First-principles data

## Mn0.5Co0.5Sn2 (I4/mcm), random alloy
r2SCAN results
mean nearest neighbour distances (Mn–Mn): 2.77 Å
mean nearest neighbour distances (Mn–Co): 2.67 Å
mean nearest neighbour distances (Mn–Sn): 2.85 Å
mean nearest neighbour distances (Co–Co): 2.82 Å
mean nearest neighbour distances (Co–Sn): 2.78 Å

## Sr0.5Ca0.5Ni4O8 (No. 166), chemically disordered alloy
r2SCAN+U results
mean nearest neighbour distances (Ca–O): 2.39 Å
mean nearest neighbour distances (Sr–O): 2.49 Å

## Cu0.492Rh0.508 (Fm-3m), random alloy
r2SCAN results
mean nearest neighbour distances (Cu–Cu): 2.60 Å
mean nearest neighbour distances (Cu–Rh): 2.63 Å
mean nearest neighbour distances (Rh–Rh): 2.64 Å

## Ni0.733Fe0.267Al (Pm-3m), random alloy
r2SCAN results
mean nearest neighbour distances (Ni–Al): 2.49 Å
mean nearest neighbour distances (Fe–Al): 2.48 Å

## Zn1.8Mg0.2PN3 (Cmc21), random alloy
r2SCAN results
mean nearest neighbour distances (Zn–N): 2.04 Å
mean nearest neighbour distances (Mg–N): 2.06 Å

## ZnMgPN3 (No. 36), chemically disordered alloy
r2SCAN results
mean nearest neighbour distances (Zn–N): 2.05 Å
mean nearest neighbour distances (Mg–N): 2.08 Å

## Mg0.111Pb0.889Se (No. 225), chemically disordered alloy
r2SCAN+rVV10 results
mean nearest neighbour distances (Pb–Se): 3.07 Å
mean nearest neighbour distances (Mg–Se): 2.85 Å

## LaPt0.25Cu0.75Ge2 (No. 63), chemically disordered alloy
r2SCAN results
mean nearest neighbour distances (Cu–Ge): 2.47 Å
mean nearest neighbour distances (Pt–Ge): 2.51 Å

## CaV0.125Sn0.875O3 (Pnma), random alloy
r2SCAN+U results
mean nearest neighbour distances (V–O): 1.97 Å
mean nearest neighbour distances (Sn–O): 2.06 Å

## MgSiAs0.233P1.767 (No. 122), chemically disordered alloy
r2SCAN results
mean nearest neighbour distances (Mg–P): 2.55 Å
mean nearest neighbour distances (Mg–As): 2.60 Å
mean nearest neighbour distances (Si–P): 2.26 Å
mean nearest neighbour distances (Si–As): 2.34 Å

## Mn0.75Ni0.25TiO3 (No. 148), chemically disordered alloy
r2SCAN+U results
mean nearest neighbour distances (Ni–O): 2.11 Å
mean nearest neighbour distances (Mn–O): 2.18 Å

## Zr0.5Ti0.5N (Fm-3m), random alloy
r2SCAN results
mean nearest neighbour distances (Zr–N): 2.25 Å
mean nearest neighbour distances (Ti–N): 2.18 Å

## CuGa0.375B0.625S2 (I-42d), random alloy
r2SCAN results
mean nearest neighbour distances (Ga–S): 2.26 Å
mean nearest neighbour distances (B–S): 1.97 Å

## Ni21Sn2P1.333B4.667 (Fm-3m), random alloy
r2SCAN results
mean nearest neighbour distances (Ni–P): 2.18 Å
mean nearest neighbour distances (Ni–B): 2.08 Å

## Sc1.5In0.5O3 (No. 206), chemically disordered alloy
r2SCAN results
mean nearest neighbour distances (In–O): 2.18 Å
mean nearest neighbour distances (Sc–O): 2.13 Å

## CdGeP0.5As1.5 (No. 122), chemically disordered alloy
r2SCAN+rVV10 results
mean nearest neighbour distances (Cd–As): 2.63 Å
mean nearest neighbour distances (Cd–P): 2.56 Å
mean nearest neighbour distances (Ge–As): 2.43 Å
mean nearest neighbour distances (Ge–P): 2.35 Å